DFT results

At the PBEsol on r²SCAN geometries level, the recoil ejection of H from the surface of initially bare β-Si3N4(10-10), then modified (added HF: 0.8 per nm²) (T = 0 K, cell area A = 1.32 nm², outward recoil ⊥ surface, H bound to 1 surface N, height −1.33 Å relative to the topmost atom) (remark: not checked against measurements) shows a frozen-atom removal energy (to take neutral H far away with every atom frozen) of 4.29 eV.